Simulation summary

## GaAs, Ga<sub>As</sub>–v<sub>As</sub> complex, most stable geometry for each charge state
HSE06 results
Ω<sub>rel</sub> at q = 0: -6.3 Å^3
biaxial strain coefficient of the defect formation energy ((001) plane, tensile positive), lowest value over all orientations, charge state 0: 23 meV/%
maximum dE_f/dε over defect orientations for biaxial tensile strain in the (001) plane, charge state 0: 53 meV/%
strain sensitivity of the defect formation energy under [110] uniaxial tensile stress, signed minimum over orientations (q = 0): -49 meV/%
maximum ∂E<sub>form</sub>/∂ε over orientations, uniaxial tension along [110] with lateral relaxation, charge state 0: 101 meV/%

## 4H-SiC (P63mc), Mg on Si's site next to vanadium (V, which isn't a vacancy) on Si's site, in its lowest form at each charge
r²SCAN results
remark: not checked against measurements
ΔV<sub>rel</sub> (q = -2, E<sub>F</sub> = E<sub>V</sub>): 11.8 Å^3
V<sub>rel</sub> (q = -2, E<sub>F</sub> = CBM): 11.1 Å^3
strain derivative of the defect formation energy, dE_f/dε, for biaxial tension in the (001) plane, q = -2, E<sub>F</sub> at the VBM: -251 meV/%
strain derivative of the defect formation energy for uniaxial stress along [100] (tensile strain positive), charge state -2, E<sub>F</sub> at the VBM, minimum over defect orientations: -120 meV/%
max. dE_f/dε over orientations (uniaxial stress ∥ [100], tensile ε > 0, q = -2, E<sub>F</sub> = E<sub>VBM</sub>): -61 meV/%

## AlN, S<sub>N</sub>–N<sub>i</sub> complex, most stable geometry for each charge state
r²SCAN results
remark: the pair may not be bound; not checked against measurements
ΔV<sub>rel</sub> (q = +1, E<sub>F</sub> = E<sub>V</sub>): 18.3 Å^3
V<sub>rel</sub> (q = +1, E<sub>F</sub> = CBM): 25.0 Å^3
strain derivative of the defect formation energy, dE_f/dε, for biaxial tension in the (001) plane, q = +1, E<sub>F</sub> at the VBM: -322 meV/%
strain derivative of the defect formation energy for uniaxial stress along [100] (tensile strain positive), charge state +1, E<sub>F</sub> at the VBM, minimum over defect orientations: -146 meV/%
max. dE_f/dε over orientations (uniaxial stress ∥ [100], tensile ε > 0, q = +1, E<sub>F</sub> = E<sub>VBM</sub>): -53 meV/%

## GaN, Fe<sub>Ga</sub>–S<sub>N</sub> complex, most stable geometry for each charge state
r²SCAN results
remark: not checked against measurements
Ω<sub>rel</sub> at q = 0: 13.4 Å^3
biaxial strain coefficient of the formation energy, (001) plane, tensile strain positive, charge state q = 0: -269 meV/%
strain sensitivity of the defect formation energy under [100] uniaxial tensile stress, signed minimum over orientations (q = 0): -98 meV/%
maximum ∂E<sub>form</sub>/∂ε over orientations, uniaxial tension along [100] with lateral relaxation, charge state 0: -87 meV/%

## zincblende ZnS (F-43m, cubic), substitutional vanadium impurity at the Zn site, most stable geometry for each charge state
HSE06 results
remark: not checked against measurements
Ω<sub>rel</sub> at q = 0: 5.0 Å^3
biaxial strain coefficient of the formation energy, (001) plane, tensile strain positive, charge state q = 0: -19 meV/%
strain sensitivity of the defect formation energy under [110] uniaxial tensile stress, signed minimum over orientations (q = 0): -18 meV/%
maximum ∂E<sub>form</sub>/∂ε over orientations, uniaxial tension along [110] with lateral relaxation, charge state 0: -1 meV/%

## monoclinic HfO<sub>2</sub>, In<sub>Hf</sub>–H<sub>i</sub> complex, most stable geometry for each charge state
HSEsol results
remark: the pair may not be bound; not checked against measurements
ΔV<sub>rel</sub> (q = -2, E<sub>F</sub> = E<sub>V</sub>): 11.2 Å^3
V<sub>rel</sub> (q = -2, E<sub>F</sub> = CBM): 7.6 Å^3
strain derivative of the defect formation energy, dE_f/dε, for biaxial tension in the (001) plane, q = -2, E<sub>F</sub> at the VBM: -151 meV/%
∂E<sub>form</sub>/∂ε for [100] uniaxial loading with free lateral relaxation, tensile strain positive, charge -2, Fermi energy at the VBM: -179 meV/%

## corundum (Al<sub>2</sub>O<sub>3</sub>), Mg<sub>Al</sub>–Mg<sub>Al</sub> complex, most stable geometry for each charge state
DD-r2SCAN results
remark: not checked against measurements
Ω<sub>rel</sub> at q = 0: 10.1 Å^3

## wurtzite BeO (P6<sub>3</sub>mc, hexagonal), Hf<sub>i</sub>, ground-state configuration along the migration path
HSE06 results
remark: a rival form or path lies close; not checked against measurements
ΔV<sub>rel</sub> (q = +2, E<sub>F</sub> = E<sub>V</sub>): 24.7 Å^3
V<sub>rel</sub> (q = +2, E<sub>F</sub> = CBM): 40.8 Å^3

## diamond cubic Si (Fd-3m), Au on Si's site next to N on Si's site, in its lowest form at each charge
DD-r2SCAN results
ΔV<sub>rel</sub> (q = +1, E<sub>F</sub> = E<sub>V</sub>): -18.2 Å^3
V<sub>rel</sub> (q = +1, E<sub>F</sub> = CBM): -20.9 Å^3
minimum dE_f/dε over defect orientations for biaxial tensile strain in the (001) plane, q = +1, E<sub>F</sub> at the VBM: 92 meV/%
largest (most positive) strain derivative of the formation energy among defect orientations, (001) biaxial tension, charge state +1, Fermi level at the valence band maximum: 167 meV/%
strain derivative of the defect formation energy for uniaxial stress along [110] (tensile strain positive), charge state +1, E<sub>F</sub> at the VBM, minimum over defect orientations: -4 meV/%
max. dE_f/dε over orientations (uniaxial stress ∥ [110], tensile ε > 0, q = +1, E<sub>F</sub> = E<sub>VBM</sub>): 160 meV/%

## RhSi (Pnma, orthorhombic), Cl hopping between interstitial positions, Cl substitutional on a Si site by kick-out in the ground state, highest saddle of [010] migration, Cl coordinated by 3 Si + 2 Rh, host Si atoms off their lattice sites
r²SCAN results
remark: rough, from a coarse k-mesh
relaxation volume: 22.9 Å^3

## α-quartz SiO<sub>2</sub>, Hf<sub>Si</sub>–Hf<sub>Si</sub> complex, most stable geometry for each charge state
HSE06 results
remark: not checked against measurements
ΔV<sub>rel</sub> (q = -1, E<sub>F</sub> = E<sub>V</sub>): 50.2 Å^3
V<sub>rel</sub> (q = -1, E<sub>F</sub> = CBM): 33.4 Å^3